With r2SCAN, we obtain for Ba₃Sr₄ (space group No. 139) a DOS within ~0.2 eV of EF of 1.372 states/eV per atom.
Calculations on CeRuSn (space group No. 12) with PBEsol yield a DOS within ~0.2 eV of EF of 1.227 states/eV per atom.
Calculations on the (001) surface of Ni4Cu4Zn (space group I4/mmm) (7.1 Å film) with LDA yield a DOS within ~0.2 eV of EF of 1.104 states/eV per atom.
Calculations on the (100) surface of Ti2Nb5Mo (space group I4/mmm) (11.4 Å film) with HSE06 yield a DOS within ~0.2 eV of EF of 1.125 states/eV per atom.